GaN(10-10) with a single OH on each outermost Ga and a single H on each outermost N, recoil ejection of Ga(OH) from the surface, single trajectory, recoil energy 12.06 eV, whole Ga(OH) group kicked along the outward surface normal, 3 Ga–N bonds to the surface, group's Ga atom 2.15 Å below the topmost atom, 0.99 nm² cell, 0 K
functional: r2SCAN molecular dynamics
kinetic energy of the Ga(OH) along the normal (at 10.3 fs): 10.71 eV
kinetic energy of the Ga(OH) along the normal (at 20.8 fs): 8.21 eV
kinetic energy of the Ga(OH) along the normal (at 34.3 fs): 5.31 eV
kinetic energy of the Ga(OH) along the normal (at 50.8 fs): 3.07 eV
kinetic energy of the Ga(OH) along the normal (at 73.3 fs): 1.67 eV
kinetic energy of the Ga(OH) along the normal (at 103.3 fs): 0.88 eV